Calculated properties

LaPdGa5 [P4/mmm], neutral Ga vacancy (3-fold site), 28-atom cell, from the pure elements by r2SCAN -> formation energy 0.78 eV
CdZn3Sn2O8 [R-3m], neutral zinc-on-tin antisite defect, 28 atoms per supercell, pure elements as reference by PBEsol -> formation energy 3.32 eV
WMo2Te6 [P-6m2], neutral missing tellurium atom (site 1 of 3), 36 atoms per supercell, pure elements as reference by LDA (remark: doubtful: it includes the strain energy of another functional's geometry) -> formation energy 3.25 eV
Sc2S3 [C2/c], neutral missing scandium atom (site 2 of 2), 30-atom cell, Sc-rich growth conditions by mBEEF (remark: doubtful: it includes the strain energy of another functional's geometry) -> formation energy 9.18 eV
K2Y4Cu4Se9 [C2/m], neutral Se vacancy (site 2 of 5), 38-atom cell, from the pure elements by r2SCAN -> formation energy 3.69 eV
Ge8SSe6Te [P1], neutral lithium interstitial, 32 atoms per supercell, pure elements as reference by vdW-DF3-opt1 (remark: doubtful: it includes the strain energy of another functional's geometry) -> formation energy 0.03 eV
AgCrTiS4 [I2_12_12_1], neutral silver-on-chromium antisite defect, 28 atoms per supercell, pure elements as reference by HSE06 (remark: doubtful: it includes the strain energy of another functional's geometry) -> formation energy 4.33 eV
TiSn4S9Se [P1], neutral missing sulfur atom (site 5 of 9), 30 atoms per supercell, pure elements as reference by LDA (remark: doubtful: it includes the strain energy of another functional's geometry) -> formation energy 1.74 eV
ScZrZn2 [P4/mmm], neutral zinc-on-zirconium antisite defect, 32 atoms per supercell, pure elements as reference by LDA (remark: doubtful: it includes the strain energy of another functional's geometry) -> formation energy 0.90 eV
LaCuCdAs2 [P3m1], neutral missing lanthanum atom, 45 atoms per supercell, pure elements as reference by r2SCAN (remark: doubtful) -> formation energy 5.48 eV
TaW4Mo [P2_1/m], neutral missing tungsten atom (next to 3 Mo and 5 W), 24 atoms per supercell, pure elements as reference by rev-vdW-DF2 (remark: doubtful: it includes the strain energy of another functional's geometry) -> formation energy 4.49 eV
GaAsS3Se [P1], neutral missing arsenic atom, 36 atoms per supercell, pure elements as reference by r2SCAN -> formation energy 2.21 eV
ThPtIn [P-62m], neutral Th vacancy, 27-atom cell, from the pure elements by r2SCAN+D3(BJ) -> formation energy 3.54 eV
Ba2CoAgN [P4/mmm], neutral missing silver atom, 30 atoms per supercell, pure elements as reference by PBEsol -> formation energy 0.27 eV
Pb4Sn4S7Se [Pm], neutral missing sulfur atom (site 7 of 7), 32 atoms per supercell, pure elements as reference by PBEsol -> formation energy 2.06 eV
InGa6N7 [R3], neutral nitrogen interstitial, 28 atoms per supercell, pure elements as reference by WC (remark: doubtful: it includes the strain energy of another functional's geometry) -> formation energy 4.75 eV
Y4Bi3 [I-43d], neutral yttrium interstitial, 28-atom cell, Y-rich growth conditions by HSE06 (remark: doubtful: it includes the strain energy of another functional's geometry) -> formation energy 3.34 eV
Nb14VSn [P4/mmm], neutral missing niobium atom (site 1 of 5), 32 atoms per supercell, pure elements as reference by r2SCAN -> formation energy 2.38 eV
LiCd2GaS4 [I-42m], neutral Li vacancy, 32-atom cell, from the pure elements by LDA (remark: doubtful: it includes the strain energy of another functional's geometry) -> formation energy 3.87 eV
Au3InSnBi [R3], neutral indium-on-bismuth antisite defect, 24 atoms per supercell, pure elements as reference by r2SCAN -> formation energy -0.38 eV
Al3N2As [P63mc], neutral Al vacancy (next to 1 N), 48-atom cell, from the pure elements by PBEsol -> formation energy -1.65 eV
Ca2BiI [R-3m], neutral missing bismuth atom, 28 atoms per supercell, pure elements as reference by r2SCAN (remark: doubtful) -> formation energy 3.77 eV
Zr3SeTe5 [P3m1], neutral Te vacancy (site 5 of 5), 36-atom cell, from the pure elements by rVV10 -> formation energy 2.89 eV
TaV2Mn3 [P4/mmm], neutral missing manganese atom (next to 6 Mn, 4 Ta and 4 V), 24 atoms per supercell, pure elements as reference by MACE-MPA-0 (machine-learned potential) -> formation energy 2.56 eV